Computed values

## monoclinic HfO2 (P21/c), Ca on Hf's site, charge -1, spin 1/2, about C1 symmetry, nucleus: Hf with 7 O at 2.04 to 2.22 Å, 2.2 Å from the atom with the most spin
HSE06 results
remark: this charge is never the stable one; the isotropic part lacks core polarization
principal ¹⁷⁷Hf hyperfine value (smallest in size): -14.8 MHz
principal ¹⁷⁷Hf hyperfine value (middle in size): -15.7 MHz
principal ¹⁷⁷Hf hyperfine value (largest in size): -17.3 MHz

## ordered Hf0.5Zr0.5O2 (No. 7), Al–Ta complex (Al_{Hf}–Ta_{Hf}), polar orthorhombic phase, Hf and Zr in alternate (001) planes, charge +1, spin 1/2, about C1 symmetry, nucleus: Hf with 7 O at 2.05 to 2.27 Å, 3.72 Å from the atom with the most spin
HSE06 results
remark: the isotropic part lacks core polarization
principal ¹⁷⁷Hf hyperfine value (smallest in size): -4.79 MHz
principal ¹⁷⁷Hf hyperfine value (middle in size): -5.29 MHz
principal ¹⁷⁷Hf hyperfine value (largest in size): -5.36 MHz